DFT results

Q: What does PET-MAD-S 1.6 (machine-learned potential) give for GaIn<sub>4</sub>N<sub>5</sub> (space group R-3m, no. 166)?
A: The frequency of the lowest Γ-point optical mode (negative values denote imaginary frequencies) is 73.96 cm-1.

Task: estimate the GFN1-xTB (tight binding) result for SnSi<sub>4</sub>C<sub>5</sub> (space group R3m, no. 160).
Answer: frequency of the lowest Γ-point optical mode (negative values denote imaginary frequencies) 88.76 cm-1

Q: What does PBEsol give for TiZrCaBaO<sub>6</sub> (space group F-43m, no. 216) (constrained to the BaSrZrTiO<sub>6</sub> lattice)?
A: The frequency of the lowest Γ-point optical mode (negative values denote imaginary frequencies) is -155.9 cm-1 and the mean electronic dielectric constant ε<sub>∞</sub> is 5.551.

Q: What does LDA give for LiSi<sub>2</sub>N<sub>3</sub> (space group Cmc2<sub>1</sub>, no. 36) (sheared by +1.12% between the [100] and [001] axes)?
A: The frequency of the lowest Γ-point optical mode (negative values denote imaginary frequencies) is 256.1 cm-1, the mean electronic dielectric constant ε<sub>∞</sub> is 4.298 and the n<sub>∞</sub> (orientational average) is 2.073.

Task: estimate the PBE result for NiAs-type PtBi (space group P63/mmc).
Answer: frequency of the lowest Γ-point optical mode (negative values denote imaginary frequencies) 65.61 cm-1

Task: estimate the MACE-MPA-0 (machine-learned potential) result for Mo<sub>3</sub>W<sub>2</sub>VC<sub>6</sub> (space group P3m1, no. 156).
Answer: frequency of the lowest Γ-point optical mode (negative values denote imaginary frequencies) 63.12 cm-1

Q: What does PET-MAD-S 1.6 (machine-learned potential) give for Ga<sub>2</sub>Sc<sub>2</sub>YN<sub>5</sub> (space group I4mm, no. 107)?
A: The frequency of the lowest Γ-point optical mode (negative values denote imaginary frequencies) is -145.9 cm-1.

Q: What does PBE+D3(BJ) give for AuSbS<sub>2</sub> (space group P4mm, no. 99) (uniaxial ε_[110] = +2.4%, ε<sub>⊥</sub> = 0)?
A: The frequency of the lowest Γ-point optical mode (negative values denote imaginary frequencies) is 56.44 cm-1.

Task: estimate the PBE result for PbZrO2Se (space group P4/mmm).
Answer: frequency of the lowest Γ-point optical mode (negative values denote imaginary frequencies) -169.3 cm-1

Q: What does PET-OMat-S (machine-learned potential) give for PtNiRuSi6 (space group Imm2)?
A: The frequency of the lowest Γ-point optical mode (negative values denote imaginary frequencies) is 84.80 cm-1.

Task: estimate the MACE-MPA-0 (machine-learned potential) result for Y<sub>2</sub>Rb<sub>2</sub>S<sub>3</sub>O (space group Pm, no. 6).
Answer: frequency of the lowest Γ-point optical mode (negative values denote imaginary frequencies) 45.41 cm-1

Task: estimate the PET-OMat-S+D3(BJ) (machine-learned potential) result for an atomically thin sheet of Bi<sub>2</sub>Te<sub>2</sub>Se (in-plane ε<sub>xx</sub> = ε<sub>yy</sub> = +2%).
Answer: frequency of the lowest Γ-point optical mode (negative values denote imaginary frequencies) 37.42 cm-1